Calculations on InGaAs2 in P3m1 with PET-MAD-S 1.6 (machine-learned potential) (remark: without LO-TO splitting) yield a highest zone-center phonon of 243 cm⁻¹.
With DFT (PBEsol), we obtain for Na4AuTl3 in P-4m2 (remark: doubtful: it relaxed to a cell whose proportions differ from the given one's by over 8%; without LO-TO splitting) a highest zone-center phonon of 203 cm⁻¹.